Computed values

r2SCAN gives CrAu₃ (Pm-3m) a sizes of spin moments (with spin-orbit coupling, Cr) of 3.91 μB and a net spin moment (with spin-orbit coupling) of 4.60 μB per formula unit.

r2SCAN predicts that La₂IrAuGa (P2₁/m) has a shear modulus of 13.4 GPa, a Young's modulus of 37.7 GPa, a Poisson ratio of 0.41, a density of 10.1 g/cm³, a hydrostatic bulk modulus of 63.3 GPa and a universal anisotropy index of 3.1.

r2SCAN predicts that Ca4MgSi2N6 (Fddd) has a bulk over shear modulus of 1.96, a longitudinal sound speed of 7.63 km/s, a transverse sound speed of 4.21 km/s, a mean sound speed of 4.69 km/s, a Debye temperature of 587 K and a minimum lattice thermal conductivity of 1.6 W/(m K).

r2SCAN gives Y₅Cu₂Bi (I4/mcm) an interband ε2 (3 eV) of 8.8 and an interband ε2 (5 eV) of 6.8.